{"formula": "tetragonal MgAl2SnN4 (magnesium aluminum tin nitride)", "sg": "#114", "case": "(110) facet", "xc": "DFT-r2SCAN", "remark": "may be polar", "surface energy [J/m²]": 2.16}
{"formula": "cubic Bi3Al5O12 (bismuth aluminum oxide)", "sg": "#230", "xc": "DFT-HSE06", "calculated band gap [eV]": 4.39}
{"formula": "orthorhombic Sc2NiGe6 (scandium nickel germanide)", "sg": "#65", "case": "(130) facet, spin-paired calculation", "xc": "DFT-r2SCAN", "work function [eV]": 4.67}
{"formula": "monoclinic Ca2SrGeI2", "sg": "#12", "xc": "r2SCAN+rVV10", "bulk modulus [GPa]": 23}
{"formula": "rhombohedral Sc2Ba9Si6O24", "sg": "#148", "xc": "DFT-r2SCAN", "density [g/cm³]": 5.03, "energy above competing phases [meV/atom]": -4, "cohesive energy [eV/atom]": 6.32}
{"formula": "Hf3WC4", "sg": "P63/mmc", "case": "dilute Cu solute", "xc": "DFT-r2SCAN", "heat of solution of Cu [eV]": 3.07, "heat of solution of Cu at saturation [eV]": 3.07, "change of volume by one atom of Cu [Å³]": 10.5, "excess of the heat at saturation over that from the element [eV]": 0.00}
{"formula": "Pt3Cu2B", "sg": "P4332", "xc": "DFT-r2SCAN", "formation energy [eV per atom]": -0.21}
{"formula": "tetragonal BaMg2Al2N4 (barium magnesium aluminum nitride)", "sg": "#83", "case": "(120) facet", "xc": "DFT-r2SCAN", "surface energy [J/m²]": 1.18}
{"formula": "orthorhombic Pb8BiNb5Se19 (lead bismuth niobium selenide)", "sg": "#38", "case": "spin-paired calculation", "xc": "r2SCAN+rVV10", "formation energy [eV per atom]": -0.79}
{"formula": "tetragonal CsAlTe2 (cesium aluminum telluride)", "sg": "#140", "xc": "HSE06+D3", "net magnetic moment [μB per atom]": 0.00}
{"formula": "tetragonal Hf2TiO6 (hafnium titanium oxide)", "sg": "#136", "xc": "r2SCANh", "net magnetic moment [μB per atom]": 0.00}
{"formula": "orthorhombic Ga2SbAsSe2", "sg": "#55", "xc": "DFT-r2SCAN", "volume [Å³ per atom]": 27.4}
{"formula": "tetragonal germanium disulfide", "sg": "#82", "case": "P on the S site (P_S)", "xc": "the study of a defect (r2SCAN+rVV10, along one configuration coordinate)", "room-temperature width of the acceptor's emission band [eV]": 0.39, "defect's Huang-Rhys factor": 12.5}
{"formula": "monoclinic CuNbF8 (copper niobium fluoride)", "sg": "#4", "xc": "DFT-HSE06", "calculated least direct gap [eV]": 3.88, "calculated band gap with spin-orbit coupling [eV]": 3.86}
{"formula": "rhombohedral ScHfN (scandium hafnium nitride)", "sg": "#160", "xc": "DFT (LDA)", "net magnetic moment [μB per atom]": 0.00}
{"formula": "tetragonal TiSiS", "sg": "#129", "xc": "DFT-PBEsol", "net magnetic moment [μB per atom]": 0.00}
{"formula": "α-lead dioxide", "xc": "DFT-HSE06", "formation energy [eV per atom]": -0.74, "expt.": "formation enthalpy = -265.95 kJ/mol (α (columbite type))"}
{"formula": "tetragonal intermetallic Nb3Ag", "sg": "#129", "xc": "DFT-r2SCAN", "net magnetic moment [μB per atom]": 0.00}
{"formula": "hexagonal Zn3BeTe4 (zinc beryllium telluride)", "sg": "#186", "case": "H at an interstitial site (H_i)", "xc": "the study of a defect (r2SCAN+rVV10, against HSE06's band edges)", "defect's formation energy in mid-gap, under the growth that favours it [eV]": 1.62}
{"formula": "tetragonal V3RuSi8 (vanadium ruthenium silicide)", "sg": "#123", "xc": "DFT (LDA)", "net magnetic moment [μB per atom]": 0.00}
{"formula": "tetragonal intermetallic Ti4Nb2Re4Hg3", "sg": "#139", "xc": "DFT-r2SCAN", "density [g/cm³]": 12.97, "cohesive energy [eV/atom]": 5.14, "states at Fermi level [per eV per atom]": 0.441}
{"formula": "NaTcO3", "sg": "Pn-3", "xc": "DFT-r2SCAN", "calculated band gap [eV]": 0.00}
{"formula": "cubic Ga3AlSb4 (gallium aluminum antimonide)", "sg": "#215", "xc": "r2SCAN+rVV10", "shear modulus [GPa]": 34, "Young's modulus [GPa]": 85}
{"formula": "rhombohedral SrCaS2 (strontium calcium sulfide)", "sg": "#166", "xc": "r2SCAN+rVV10", "density [g/cm³]": 3.19, "energy above competing phases [meV/atom]": 13, "cohesive energy [eV/atom]": 5.05}
{"formula": "BaMg3CdTe5", "sg": "P213", "xc": "r2SCAN+rVV10", "volume [Å³ per atom]": 34.9}
{"formula": "monoclinic Al2SiO5", "sg": "#12", "case": "(11-2) facet", "xc": "DFT-r2SCAN", "surface energy [J/m²]": 0.82}
{"formula": "Y2Ni2O7", "sg": "Fd-3m", "xc": "DFT-HSE06", "calculated band gap [eV]": 1.82}
{"formula": "rhombohedral YTl2Sb4O12Cl", "sg": "#148", "xc": "r2SCAN+rVV10", "shear modulus [GPa]": 30, "Young's modulus [GPa]": 74}
{"formula": "Mg2TiO4", "sg": "P4122", "xc": "DFT-r2SCAN", "electronic permittivity by r2SCAN": 3.79}
{"formula": "Dy5Lu3Mg2Ir2", "sg": "F-43m", "xc": "DFT-r2SCAN", "volume [Å³ per atom]": 26.2}
{"formula": "triclinic Dy15AsO24", "sg": "#1", "xc": "DFT-r2SCAN", "remark": "4f levels left out", "calculated band gap [eV]": 3.91}
{"formula": "hexagonal Ti2TaN3 (titanium tantalum nitride)", "sg": "#194", "xc": "DFT-r2SCAN", "volume [Å³ per atom]": 9.9}